Calculated properties

trinickel aluminide (Ni3Al) in Pm-3m, no. 221, V_Al–C complex, C coordinated by 6 Ni, vacancy formation energy included, referenced to diamond and elemental Al by PBEsol on rescaled r2SCAN geometries (remark: not checked against measurements; run without spin, though r2SCAN would give the crystal moments) -> energy of solution ΔE_sol (ZPE not included) 3.26 eV
formation of [WO2(C3H2O4)(OH)2]²⁻ from [WO4]²⁻ and C3H4O4 in aqueous solution, ligand, in any protonation state: malonate by PBE0-D3(BJ)/SMD//B3LYP-D4 with no outer waters (remark: not checked against measurements, and ωB97M-V/SMD's mean absolute error on binding constants is 8.1 log units) -> log K at 25 °C 7.3
vanadium carbide (VC) in Fm-3m, no. 225, hydrogen trapped by the vanadium vacancy, H coordination: 5 V, host C off-site by RPBE on rescaled r2SCAN geometries (remark: not checked against measurements; run without spin, though r2SCAN would give the crystal moments; the lone vacancy reconstructs, with host C displaced off the lattice sites) -> binding energy Eb between the vacancy and the H interstitial (zero-point vibrations omitted, positive if binding is favourable) 1.88 eV, vacancy trap binding energy for the hydrogen interstitial (attraction positive, r2SCAN ZPVE included) 2.01 eV
aqueous reaction H3PO4 + H8O6Si4 (SMILES O[Si]1(O)O[SiH2]O[SiH2]O[SiH2]O1) → Si(OH)2(OP(O)(OH)2)(OSiH2OSiH2OSiH2OH), undissociated species, c = 1 mol/L, pure H2O as implicit solvent only by ωB97M-V/SMD//B3LYP-D4 (remark: checked against only a few measurements) -> ΔG at 25 °C 24.2 kJ/mol, reaction energy (electronic, no ZPE or thermal corrections) -37.3 kJ/mol
AlMe3 adsorbed on Mo(110), with half a layer of O in threefold hollows (2×1), coverage 0.89 per nm², reacted: split into AlC2H6 (on O) and CH3 (on Mo), 1 Al-C bond opened by r2SCAN+rVV10 (remark: not checked against measurements; counts from the monomer, though the vapour can be largely dimers; other products may be lower) -> reaction energy for chemisorption from the gas, with reaction at the surface (negative = exothermic) -2.70 eV
IGZO (InGaZnO4) in P2/m, no. 10, phosphorus incorporated on the oxygen sublattice, ordered cation arrangement, O site bonded to 3 In and 1 Zn at 2.12 Å on average, net magnetization 1 μB (q = +6), 0 μB (q = +5) by HSE06 hybrid DFT (remark: it has rearranged away from the named sites; one charge is never the lowest (negative U); an unsure charge correction; such values missed their lab check) -> emission bandwidth at 0 K for electron capture by a center of charge +6 0.41 eV
interstitial H in amorphous In-Ga oxide (In:Ga = 1:2), charge -1, as a hydroxyl whose O is bonded to Ga at 1.97 Å, Ga at 1.98 Å, In at 2.42 Å, with the next O 1.75 Å from H by r2SCAN meta-GGA (remark: a learned potential made the glass; this method's wavenumbers just missed their lab check) -> harmonic O-H stretching frequency 3101 1/cm, R_O-H 0.998 Å, net Bader charge of H 0.62 e
gaseous Fe(C4H6)(CO)3⁻, doublet, rearranged, anion of: (butadiene)tricarbonyliron by ωB97X-D3(BJ) -> Fe Hirshfeld charge -0.07 e, Hirshfeld ρs(Fe) 0.99
4H-silicon carbide in P63mc, no. 186, oxygen incorporated on the carbon sublattice, 4H polytype, charge 0, on the C site with 4 Si at 1.89 Å, atom: O with 2 Si at 1.68 Å, part of the defect by HSE06 ΔSCF on r2SCAN geometries (remark: such values missed their lab check) -> O 1s core-level binding energy shift relative to substitutional O on the C site in charge state +2 -2.76 eV
gas-phase dissociation GaMe2(O2CH)⁺ → GaMe(O2CH) + CH3⁺ by ωB97M-V//ωB97X-D3(BJ) (remark: not checked against measurements) -> dissociation energy at 0 K 3.84 eV
thermal ALD sequence Ru(C6H6)(tmm)–purge–H2O–purge for Ru growth on Ru(0001), doses: 10 Pa for 2 s then 100 Pa for 10 s, with 5 s purges, tmm: trimethylenemethane by a mean-field microkinetic model on r2SCAN+rVV10//rev-vdW-DF2 (worse than guessing on published processes) (remark: this model missed its lab check; the model has no sink for the precursor's carbon, so any that stays limits growth; self-limited growth, with solid C favoured) -> net Ru loading per cycle at T = 300 °C 1.7 atoms/nm²
pair of neutral Tc and Lu atoms in vacuum, spin treatment: unrestricted, state: lowest found by scalar-relativistic PBE0 (remark: unlike r2SCAN's) -> excess of α over β electrons at an interatomic distance of 0.4 Å 2
amorphous Al2O3 with 7.2 OH per 100 Å² of surface, reaction [C5H7O2]* + Mo(MeCp)(CO)2(NO) → [C5H7O2]Mo(MeCp)(CO)(NO)* + CO (Mo(MeCp)(CO)2(NO) = dicarbonyl(methylcyclopentadienyl)(nitrosyl)molybdenum) at a full inhibitor layer of acetylacetone (enol) (bound by Hacac + OH* → C5H7O2* + H2O; 3.6 per nm²), A = 1.11 nm² per cell by optB88-vdW//r2SCAN+rVV10 (remark: not checked against measurements; one patch of a glass that a learned potential made; the slab has a lower form) -> reaction energy from the separated reactants to the adsorbed products 0.54 eV, reaction energy from the separated reactants to the separated products 0.70 eV
process CF3SH(g) + e⁻ → CF3S⁺(g, rearranged) + H(g) + 2e⁻, parent molecule: trifluoromethanethiol by CCSD(T)//ωB97X-D3(BJ) (remark: not checked against measurements) -> minimum energy thermochemically required for the reaction at 0 K 13.32 eV
beta-Si3N4 in P63/m, Al on Si's site next to C on Si's site, charge -1, Cs symmetry by PBEsol at r2SCAN's lattice -> length of the shortest C–N bond at the defect center 1.447 Å
pair of neutral Sr and Os atoms in vacuum, lowest-energy state found, with respect to the isolated atoms by scalar-relativistic CCSD(T) (remark: not checked against measurements; lacks spin-orbit coupling, which matters here) -> interaction energy at a separation of 1.8 Å 4.029 eV, interaction energy at a separation of 2 Å 0.807 eV
vacant Si site near the boundary between SiO2 and a Si(110) substrate, 4.7 Å from interface 1 into the Si, bonded to 4 Si atoms by HSE06 hybrid DFT (remark: one site in one model; this method missed its lab check) -> energy of the 0/-1 charge transition level above the valence-band maximum of silicon 0.74 eV, trap depth below the Si conduction band, 0/-1 transition 0.38 eV, thermodynamic charge-state transition energy (0/-1) measured from the valence band top of amorphous SiO2 4.29 eV, trap depth below the conduction band of amorphous SiO2, 0/-1 transition 3.19 eV, energy of the -1/-2 charge transition level above the valence-band maximum of silicon 1.03 eV, trap depth below the Si conduction band, -1/-2 transition 0.10 eV
dehydrated amorphous SiO2 with strained, exposed Si sites and 1.4 free OH/nm², Cl atom (bonded to B; one of 3 alike) of intact adsorbed BCl3, θ = 0.69 nm⁻² by r2SCAN ΔSCF on r2SCAN+rVV10 geometries (remark: not checked against measurements; one small patch, and a learned potential made the glass; the surface is metastable, as it has a lower form; at best metastable, as a reacted form is lower) -> Cl 2p3/2 binding energy shift relative to Cl bonded to B in gas-phase BCl3 -2.11 eV, initial-state component of the Cl 2p3/2 binding energy shift with respect to Cl bound to B in gaseous BCl3 -1.16 eV, Cl 2p3/2 core-level shift minus its initial-state part, relative to Cl bonded to B in gas-phase BCl3 -0.95 eV
reaction [Hf(OH)2(H2O)6]²⁺ + C2H2O4 ⇌ [Hf(C2O4)(H2O)6]²⁺ + 2 H2O in aqueous solution, ligand, in any protonation state: oxalate by ωB97M-V/C-PCM//B3LYP-D4 with no outer waters (remark: not checked against measurements, and ωB97M-V/SMD's mean absolute error on binding constants is 8.1 log units) -> log K at 25 °C 7.4
cluster of 3 Rh atoms on adsorbate-free Ge(100) in the p(2×2) buckled-dimer reconstruction, putative ground state, reactive adsorption included by rev-vdW-DF2 (remark: the same calculation in r2SCAN+rVV10 missed its lab check; an atom lies within the surface; may include a change of the surface itself; it reacts with the surface, and a lower structure may well be missing) -> cluster binding energy per atom vs. separated adatoms on the surface (positive = bound) 0.81 eV
Al3YN4 in Cm, no. 8, indium incorporated on the yttrium sublattice, ordered alloy, at the chemical-potential limit that minimizes the defect formation energy, μ_In = 0 eV and μ_Y = -2.89 eV referenced to the elements by r2SCAN with HSE06 band edges (remark: the host itself is unstable; the chemical potentials are unsure; not checked against measurements) -> defect formation energy ΔHD,q (q = 0, EF = EV) -0.73 eV, formation energy with the Fermi level at midgap -0.73 eV
bare NiSi(010), in the setting Pnma, whose b is the shortest axis, surface Si atom (bonded to 4 Ni, and to N of the adsorbate; 0.2 Å above the adsorbate-free surface's top heavy atom) beside intact adsorbed N2O, coverage 0.89 per nm² by r2SCAN+rVV10 (remark: the thin slab distorts; the surface is metastable, as it has a lower form; at best metastable, as a reacted form is lower; a bond of the surface opens) -> shortest Si-Ni bond distance 2.30 Å, d_max(Si–Ni) 2.51 Å, Si–N bond length to the adsorbate 1.79 Å
CHF3 adsorbate on a bare β-Ga2O3(010) slab, not dissociated, surface concentration 0.73E14 cm-2 by RPBE-D3//r2SCAN+rVV10 (remark: not checked against measurements; the surface is metastable, as it has a lower form) -> binding energy to the surface (negative if bound) -0.27 eV
aluminum nitride (AlN), carbon interstitial, total magnetic moment 1 μB for q = -1 and 0 μB for q = -2, metastable configuration at q = -2 by r2SCAN meta-GGA (remark: such barriers missed their lab check, and real ones can be far lower) -> classical e⁻ capture barrier (CCD curve crossing, q_initial = -1) 0.02 eV, activation barrier for capture of an electron at charge -1, Marcus model 0.01 eV, Eb (Marcus), hole capture, q = -2 2.40 eV
gold (Au) in Fm-3m, no. 225, Au-site Pd at the energy barrier top for 1/6[11-2] shear on (111) by r2SCAN meta-GGA (remark: not checked against measurements) -> E_seg at the site nearest the fault plane, negative for binding 0.074 eV, ΔE_seg (most favorable site near the fault, negative = segregation favored) 0.005 eV, change in fault energy per 1% of sites, estimated for a dilute random solid solution 3.0 mJ/m²
entrance-channel complex of the gas-phase MoO2Cl2 + BH3 → MoH(O)2Cl + BH2Cl exchange reaction, multiplicity = 1 by ωB97X-D3(BJ) -> boron–chlorine distance for the bond that the reaction forms 3.64 Å, bond order (Mayer) of the B–Cl bond formed on going from reactants to products 0.00
amorphous indium zinc oxide with an atomic In:Zn ratio of 1:3, O atom (bonded to 1 In and 3 Zn; 3.40 Å from the defect) at an O vacancy holding two H (charge +2; as one H on metal and a hydroxyl; the missing O was bonded to 3 In and 1 Zn; nearest metals Zn at 2.1 Å, In at 2.1 Å, In at 2.2 Å, In at 2.7 Å and Zn at 2.8 Å) by LAK on r2SCAN geometries (remark: such values missed their lab check; a learned potential made the glass) -> nuclear quadrupole coupling constant C_Q of ¹⁷O -1.48 MHz
reaction Pt(CH3)2(cod)(g) + SiH2I2(g) → PtSi(s) + 4 C2H2(g) + 3 H2(g) + 2 CH3(g) + 2 I(g), cod: 1,5-cyclooctadiene by RPBE//rev-vdW-DF2 (remark: this method missed its lab check, putting depositions too far uphill) -> electronic energy change of the reaction, ΔE 13.64 eV, ΔrG at 200 °C, pi = 1 bar for every gas 6.32 eV, ΔrG at 300 °C, pi = 1 bar for every gas 5.02 eV, ΔrG at 400 °C, pi = 1 bar for every gas 3.70 eV
gas-phase dissociative ionization e⁻ + AlMe2(GeH3) → AlMe2⁺ + GeH3 + 2 e⁻ by ωB97M-V//ωB97X-D3(BJ) (remark: not checked against measurements) -> minimum energy thermochemically required for the reaction at 0 K 9.02 eV
Pca2₁ Hf0.25Zr0.75O2 with 3.12% Ce on the cation sites, zero external stress, one special quasi-random Zr24Hf7CeO64 cell, domain-wall-free switching with interchange of the spacer and polar layers by r2SCAN meta-GGA (remark: the same calculation in r2SCAN+rVV10 missed its lab check; another path to the same state is lower; real films switch at far lower fields) -> intrinsic coercive field for forward switching, from the steepest slope of the energy path 13.2 MV/cm, intrinsic switching field from the maximum slope of the energy path, backward 13.2 MV/cm
SiH2(NHtBu)2 adsorbed on bare Co(0001), coverage 0.68 per nm², reacted: split into SiC8H21N2 (on Co) and H (on Co), 1 Si-H bond opened by rev-vdW-DF2 (remark: the same calculation in r2SCAN+rVV10 missed its lab check; other products may be lower) -> reaction energy for chemisorption from the gas, with reaction at the surface (negative = exothermic) -2.85 eV
clean 2×1-reconstructed Si(001) surface with one Sn atom at the nearest like surface site to which the reaction site is not bonded, reaction SiH4(g) → SiH3* + H* (dissociative adsorption) at the two atoms of one dimer (bare Si and bare Si), A = 2.36 nm² per surface cell by transition-state theory on HSE06-D3(BJ)//r2SCAN+rVV10 (remark: r2SCAN+rVV10 missed its lab check on barriers) -> log10 of the surface reaction rate constant in s⁻¹, starting from the adsorbed state, at 800 °C 10.7, log10 of the surface reaction rate constant in s⁻¹, starting from the adsorbed state, at 1000 °C 10.9